Simulation summary

Task: estimate the HSE06 result for the (001) surface of Y2PdGe in No. 11 (14.5 Å thin film).
Answer: density of states within about 0.2 eV of the Fermi energy 0.201 states/eV per atom

Task: estimate the r2SCAN result for the (110) surface of HfZr3NbN5 in No. 107 (9.0 Å thin film) (remark: doubtful: the cells may differ in a second way, such as a distortion that only some of them made, so their differences needn't come from the stated change).
Answer: surface formation energy 1.47 J/m^2

Task: estimate the PBEsol result for the (100) surface of CuSn2 in No. 62 (10.7 Å thin film).
Answer: electron work function 4.35 eV

Q: What does PBEsol give for perovskite CsCaH3 in Pm-3m?
A: The bulk elastic modulus is 25 GPa.

Task: estimate the r2SCAN+rVV10 result for Sc3As2S in No. 15.
Answer: density of states within about 0.4 eV of the Fermi energy 0.316 states/eV per atom

Task: estimate the PBEsol result for Ge2Sn3SiC6 in No. 1.
Answer: volume per atom 13.8 Å³/atom

Task: estimate the r2SCAN result for neutral B at an interstitial site in Hf4CuGa in No. 124 (24-atom simulation cell).
Answer: density of states within about 0.4 eV of the Fermi energy 0.901 states/eV per atom

Task: estimate the r2SCAN+SOC result for a Na atom occupying a Rb lattice site in RbKAgP in No. 38 (1-in-8 replacement) (remark: doubtful: it includes the strain energy of another functional's geometry).
Answer: substitution energy E_sub 0.15 eV